DFT results

[LAK on r²SCAN geometries] amorphous InGaZnO4, O atom (bonded to 1 Ga and 3 Zn at 1.82 to 2.16 Å), defect-free, quenched sample 5 (remark: such values missed their lab check; a learned potential made the glass): quadrupole coupling C_Q of ¹⁷O = -2.19 MHz